Simulation summary

r2SCAN+rVV10, from the optical spectrum gives Hg₂O [P-3m1, #164] a Drude plasma frequency of 3.91 eV.